First-principles data

| Compound | Space group | Case | Functional | Remark | DOS within ~0.2 eV of EF [states/eV per atom] |
|---|---|---|---|---|---|
| Pb1 S2 Zn1 | P4mm | pressure: 2 GPa | DFT (LDA) | doubtful | 0.164 |